Ta$_{2}$MoWO$_{11}$ [R3m, #160]
functional: DFT-LDA
remark: doubtful: it includes the strain energy of another functional's geometry
alloy formation enthalpy from the R$\bar{3}$m parent compounds Ta$_{2}$Mo$_{2}$O$_{11}$ and Ta$_{2}$W$_{2}$O$_{11}$: 0.271 meV per atom